Simulation summary

At the r2SCAN level, SrMnCuAs2 (space group I-4m2) shows an optical dielectric constant (real part, 633 nm) of 6.5 and an imaginary permittivity ε″ at 633 nm of 6.0.

According to r2SCAN, YZrMn4Ge4 (space group P4/mmm) has an optical dielectric constant (real part, 633 nm) of 6.7 and an imaginary permittivity ε″ at 633 nm of 18.

At the r2SCAN level, Cd2Er (space group P6/mmm, #191) shows an optical dielectric constant (real part, 633 nm) of -7.9 and an imaginary permittivity ε″ at 633 nm of 12.

At the r2SCAN level, Ti4CuN3 (space group P6_3/mmc, #194) shows an optical dielectric constant (real part, 633 nm) of -8.1 and an imaginary permittivity ε″ at 633 nm of 27.

According to r²SCAN+rVV10, Zn2Ba3Sb4 (space group C2/m, #12) has an optical dielectric constant (real part, 633 nm) of 18 and an imaginary permittivity ε″ at 633 nm of 8.1.

According to r2SCAN, ScCoB2 (space group Pnma) has an optical dielectric constant (real part, 633 nm) of 6.4 and an imaginary permittivity ε″ at 633 nm of 17.

According to r2SCAN, Zn2Ni9Zr (space group P4/mmm, #123) has an optical dielectric constant (real part, 633 nm) of -13 and an imaginary permittivity ε″ at 633 nm of 26.

At the r2SCAN level, CuHfLaAs3 (space group P2_1/m, #11) shows an optical dielectric constant (real part, 633 nm) of 5.6 and an imaginary permittivity ε″ at 633 nm of 12.

At the r2SCAN level, Al2Cu4Mg3 (space group C2/m, #12) shows an optical dielectric constant (real part, 633 nm) of -15 and an imaginary permittivity ε″ at 633 nm of 26.

At the r2SCAN level, Au5AgMg2 (space group I4/mmm, #139) shows an optical dielectric constant (real part, 633 nm) of -12 and an imaginary permittivity ε″ at 633 nm of 7.0.

At the r2SCAN level, OsNiNpU (space group F-43m, #216) shows an optical dielectric constant (real part, 633 nm) of 8.2 and an imaginary permittivity ε″ at 633 nm of 51.

According to r2SCAN, InPt2Sr5 (space group I4/mcm, #140) has an optical dielectric constant (real part, 633 nm) of -1.9 and an imaginary permittivity ε″ at 633 nm of 14.

At the r2SCAN level, Au2Co2Zr5 (space group Cmce, #64) shows an optical dielectric constant (real part, 633 nm) of -0.34 and an imaginary permittivity ε″ at 633 nm of 25.

At the r2SCAN level, Sc3RuGe3 (space group C2/m) shows an optical dielectric constant (real part, 633 nm) of 7.3 and an imaginary permittivity ε″ at 633 nm of 14.

At the r2SCAN level, Al2Fe3Si (space group P6_3/mmc, #194) shows an optical dielectric constant (real part, 633 nm) of 6.1 and an imaginary permittivity ε″ at 633 nm of 23.

According to r2SCAN, La2Zn5Al (space group Cmcm) has an optical dielectric constant (real part, 633 nm) of -2.3 and an imaginary permittivity ε″ at 633 nm of 20.